rearranged clean β-Si3N4(0001) following N → 3 F substitution at 0.7 sites/nm², reaction N(surface) + 3/2 F2(g) → 3 F(surface) + 1/2 N2(g), 1.50 nm² slab cell by RPBE//r²SCAN+rVV10 (remark: not checked against measurements; a rebuilt layer, which a real surface needn't reach; its edge-sharing tetrahedra may be unusually reactive) => average reaction energy from zero to this coverage -14.33 eV